Simulation summary

Within rev-vdW-DF2, monoclinic iridium phosphide (IrP2) (P21/c, no. 14) (remark: not checked against measurements) is found to have a formation enthalpy at 298 K including harmonic vibrational contributions, with solid Ir and black phosphorus as reference states of -0.734 eV/atom.

A random O atom in non-crystalline In-Ga oxide of metal composition In:Ga = 1:1 (defect-free) was studied in r2SCAN with half a core hole (remark: such values missed their lab check; a learned potential made the glass), where its mean O K-edge NEXAFS onset of the 3 sites having 3 In as bonded neighbours (threshold of 0.25 Mb, spectra broadened by 1 eV and calibrated to the experimental peak of ZnO) equals 531.11 eV, its ⟨E_onset⟩ of O K-edge XAS over the 5 sites bound to 3 In and 1 Ga (σ = 0.25 Mb, 1 eV smearing, energy scale set by the measured ZnO peak) equals 531.94 eV, its ⟨E_onset⟩ of O K-edge XAS over the 8 sites bound to 1 In and 2 Ga (σ = 0.25 Mb, 1 eV smearing, energy scale set by the measured ZnO peak) equals 532.38 eV, its E_centroid (O K-edge XAS, 528–548 eV, 1 eV broadening, calibrated to expt. ZnO peak, avg. of 32 sites) equals 538.83 eV, its O K-edge XANES centroid energy (min. of 32 sites, range 528–548 eV, broadening 1 eV, calibrated to the expt. ZnO peak) equals 537.95 eV and its normalized first moment of the O K-edge XAS over 528–548 eV (1 eV broadening, energy axis aligned to the experimental ZnO peak, highest of 32 sites) equals 539.41 eV.

the reaction SO2Br(g) + e⁻ → SO2(g) + Br⁻(g) was studied in CCSD(T)//ωB97X-D3(BJ) (remark: not checked against measurements), where its thermochemical threshold at 0 K equals -3.36 eV.

A surface F atom (bonded to Al, and to In of the adsorbate; 0.7 Å below the adsorbate-free surface's top heavy atom) beside intact adsorbed InMe3 on am-Al2O3 with a surface F concentration of 7.2 at./nm² (coverage 0.90 per nm²) was studied in HSE06 ΔSCF on r2SCAN+rVV10 geometries (remark: its lab check passed, but had no case like this; one small patch, and a learned potential made the glass; the surface is metastable, as it has a lower form; at best metastable, as a reacted form is lower; a bond of the surface opens), where its F 1s XPS peak position on a binding-energy scale zeroed at the adsorbate-free surface's vacuum level and calibrated with one measured line equals 691.91 eV.